Computed values

[rev-vdW-DF2] Mo₂S₃Se in P3m1, #156, -3% strain applied along the [11̄00] axis: E_strained − E_unstrained = 10.78 meV atom⁻¹, uniaxial stress (tension positive) = -6.269 GPa
[DFT-PBE] Al₂SeS in Pmn2₁, #31, -0.5% strain applied along the [001] axis: volume per atom = 25.5 Å³ per atom
[DFT-r2SCAN] Fe₂Co₂N in P4/mmm, #123, -0.8% biaxial strain parallel to (001): density of states within about 0.2 eV of the Fermi energy = 0.735 states/eV per atom, spin polarization near EF = -71.16 %, largest local spin magnetic moment μ_spin = 2.730 Bohr magnetons
[DFT-PBEsol] SnSi2O6 in C2, +1% uniaxial strain along [001]: volume per atom = 14.2 Å³ per atom
[DFT-r2SCAN] Sb₂AsPO₈, two-dimensional (2D) nanosheet: cell length a = 4.848 Å, lattice constant b = 6.844 Å, average nearest-neighbor distance ⟨dNN⟩ = 1.676 Å, height difference Δz between the highest and lowest atoms = 3.220 Å
[MACE-MPA-0 (machine-learned potential)] Mg₄HfSnO₈ in C2/m, #12: formation enthalpy = -2.79 eV atom⁻¹
[DFT-r2SCAN] SbNbF₈ in C2/m, #12 (remark: doubtful: the gap is so narrow that the bands may be crossed or inverted): calculated VBM–CBM gap = 0.11 eV
[DFT-r2SCAN] WMoO6 in Pmm2 (remark: doubtful: it includes the strain energy of another functional's geometry): formation enthalpy = -2.19 eV atom⁻¹
[DFT-r2SCAN] InGaTe₂, two-dimensional (2D) nanosheet: average nearest-neighbor distance ⟨dNN⟩ = 2.693 Å, height difference Δz between the highest and lowest atoms = 5.276 Å, cell length a = 4.204 Å, mean distance d_avg of the 3 nearest atoms from the Te site = 2.769 Å
[PBE+U] EuPtSb in Pnma: net magnetic moment μ = 0.00 Bohr magnetons per atom
[PBE+D3(BJ)] BiSb₅Te₆ in P3m1, #156, +1% axial strain along [112̄0] at fixed cross-section: average nearest-neighbor distance ⟨dNN⟩ = 3.034 Å, shortest Te–neighbor distance in the first coordination shell = 3.009 Å, maximum first-shell bond length around tellurium = 3.410 Å
[rVV10] Ta₃CS₂ in Amm2, #38 (remark: doubtful: it includes the strain energy of another functional's geometry): formation enthalpy = -0.36 eV atom⁻¹